Calculated properties

Within r2SCAN, LaNiPdAs₂ (I4̄m2) (+1.5% biaxial strain in the (110) plane) is found to have a calculated band gap of 0.00 eV.